{"formula": "β-Si3N4", "sg": "P63/m", "case": "Sb on Si's site, charge 0, spin 1/2, about Cs symmetry", "xc": "DFT-HSE06", "remark": "this charge is never the stable one", "net spin magnetization summed over all N sites [electrons]": 0.61, "net spin magnetization summed over all Sb sites [electrons]": 0.32, "net spin magnetization summed over all Si sites [electrons]": 0.07}
{"formula": "sinoite (disilicon dinitride oxide)", "case": "P_Si center, q = 0, S = 1/2, approximately C1 symmetry", "xc": "DFT-HSE06", "remark": "this charge is never the stable one", "net spin magnetization summed over all N sites [electrons]": 0.30, "net spin magnetization summed over all O sites [electrons]": 0.19, "net spin magnetization summed over all P sites [electrons]": 0.46, "net spin magnetization summed over all Si sites [electrons]": 0.05}
{"formula": "zincite (zinc oxide)", "case": "N_O center, charge state +2, total spin 1/2, point group approx. Cs", "xc": "r2SCAN on HSE06 geometries", "remark": "this charge is never the stable one", "net spin magnetization summed over all N sites [electrons]": 0.49, "net spin magnetization summed over all O sites [electrons]": 0.41, "net spin magnetization summed over all Zn sites [electrons]": 0.10}